Calculated properties

a 6-atom Zn cluster on bare InP(110), unreacted with the surface | rev-vdW-DF2 (remark: the same calculation in r2SCAN+rVV10 missed its lab check; the flat form isn't level) | flat-lying to heaped or upright conversion energy 0.05 eV
a 6-atom Zn cluster on α-cristobalite SiO2(101) with 2.4 OSiMe3 and 2.4 OH per nm², unreacted with the surface | rev-vdW-DF2 (remark: the same calculation in r2SCAN+rVV10 missed its lab check; may include a change of the surface itself; an atom lies within the surface; the flat form isn't level) | flat-lying to heaped or upright conversion energy -0.45 eV
Cu(111)-supported Fe4 cluster, adsorbed without reacting with the surface | r2SCAN+rVV10 (remark: this method missed its lab check) | flat-lying to heaped or upright conversion energy 0.56 eV
2-atom Bi nanocluster on bare Si-Co-Si-terminated CoSi2(111), adsorbed without reacting with the surface | RPBE (remark: the same calculation in r2SCAN+rVV10 missed its lab check) | flat-lying to heaped or upright conversion energy 2.50 eV
Ag(111)-supported Bi5 cluster, adsorbed without reacting with the surface | RPBE (remark: the same calculation in r2SCAN+rVV10 missed its lab check) | flat-lying to heaped or upright conversion energy 0.60 eV
a 2-atom Pt cluster on β-Si3N4(10-10) with 4.5 NH2 and 4.5 NH per nm², unreacted with the surface | PBEsol (remark: the same calculation in r2SCAN+rVV10 missed its lab check; may include a change of the surface itself; an atom lies within the surface; a lower flat form between the capping groups may have been missed) | flat-lying to heaped or upright conversion energy 0.03 eV
2-atom niobium cluster supported on monolayer HfS2 in the 1T phase, adsorbed without reacting with the surface | r2SCAN+rVV10 (remark: this method missed its lab check) | flat-lying to heaped or upright conversion energy 2.35 eV
adsorbed tin cluster of 4 atoms on clean ZrN(100), adsorbed without reacting with the surface | PBEsol (remark: the same calculation in r2SCAN+rVV10 missed its lab check) | flat-lying to heaped or upright conversion energy 0.39 eV
adsorbed nickel cluster of 4 atoms on clean TiC(100), adsorbed without reacting with the surface | RPBE (remark: the same calculation in r2SCAN+rVV10 missed its lab check) | flat-lying to heaped or upright conversion energy 0.88 eV
Mo(110)-supported Fe6 cluster, adsorbed without reacting with the surface | r2SCAN+rVV10 (remark: this method missed its lab check) | flat-lying to heaped or upright conversion energy 1.11 eV
adsorbed 4-atom Mg cluster on hydroxylated monoclinic-phase HfO2(-111) carrying 2.3 terminal and 2.3 bridging OH per nm², adsorbed without reacting with the surface | HSE06+D3(BJ)//r2SCAN+rVV10 (remark: the same calculation in r2SCAN+rVV10 missed its lab check; may include a change of the surface itself) | flat-lying to heaped or upright conversion energy 0.32 eV
adsorbed platinum cluster of 2 atoms on clean RuO2(110), adsorbed without reacting with the surface | PBEsol (remark: the same calculation in r2SCAN+rVV10 missed its lab check; includes a change of the slab's own moment; the slab's magnetism may be an artefact; the heaped form may be barely stable, or a saddle) | flat-lying to heaped or upright conversion energy 2.07 eV
Ti_5 cluster on monolayer MoSe2, adsorbed without reacting with the surface | r2SCAN+rVV10 (remark: this method missed its lab check; rests on an intact structure that is metastable against reacting with the surface) | flat-lying to heaped or upright conversion energy -0.41 eV
adsorbed bismuth cluster of 6 atoms on clean TaC(100), adsorbed without reacting with the surface | RPBE (remark: the same calculation in r2SCAN+rVV10 missed its lab check) | flat-lying to heaped or upright conversion energy -0.29 eV
a 4-atom Mn cluster on bare β-Mo2N(001), unreacted with the surface | RPBE (remark: the same calculation in r2SCAN+rVV10 missed its lab check; its magnetic state differs between methods) | flat-lying to heaped or upright conversion energy 0.93 eV
3-atom iron cluster supported on monolayer PtSe2 in the 1T phase, adsorbed without reacting with the surface | rev-vdW-DF2 (remark: the same calculation in r2SCAN+rVV10 missed its lab check; rests on an intact structure that is metastable against reacting with the surface) | flat-lying to heaped or upright conversion energy 0.36 eV
In_6 cluster on monolayer MoTe2, adsorbed without reacting with the surface | r2SCAN+rVV10 (remark: this method missed its lab check) | flat-lying to heaped or upright conversion energy 0.10 eV
3-atom Sb cluster on θ-TaN(0001) with a full layer of NH in the sites of the next N, adsorbed without reacting with the surface | r2SCAN+rVV10 (remark: this method missed its lab check; the program warned about an electronic state; the slab's magnetism may be an artefact; an idealized termination) | flat-lying to heaped or upright conversion energy 0.22 eV
adsorbed rhodium cluster of 4 atoms on clean IrO2(110), adsorbed without reacting with the surface | r2SCAN+rVV10 (remark: this method missed its lab check; may include a change of the surface itself; the thin slab distorts) | flat-lying to heaped or upright conversion energy 0.93 eV
a 5-atom Pd cluster on bare NiAl(110), unreacted with the surface | r2SCAN+rVV10 (remark: this method missed its lab check) | flat-lying to heaped or upright conversion energy 1.25 eV
Ru_n (n = 4) on a fluorinated α-Al2O3(0001) slab with 15.3 bridging F per nm², adsorbed without reacting with the surface | rev-vdW-DF2 (remark: the same calculation in r2SCAN+rVV10 missed its lab check; its magnetic state differs between methods) | flat-lying to heaped or upright conversion energy -0.05 eV
a 6-atom Mg cluster on Al(111), unreacted with the surface | r2SCAN+rVV10 (remark: this method missed its lab check) | flat-lying to heaped or upright conversion energy 0.23 eV
Sn_6 cluster on Ru(0001) fully covered with H occupying the fcc hollow sites, adsorbed without reacting with the surface | PBEsol (remark: the same calculation in r2SCAN+rVV10 missed its lab check; a larger cell may hold a lower, longer shape; rests on an intact structure that is metastable against reacting with the surface) | flat-lying to heaped or upright conversion energy 0.77 eV
adsorbed silver cluster of 3 atoms on clean RuAl(110), adsorbed without reacting with the surface | r2SCAN+rVV10 (remark: this method missed its lab check; the program warned about an electronic state; the slab's magnetism may be an artefact) | flat-lying to heaped or upright conversion energy 1.25 eV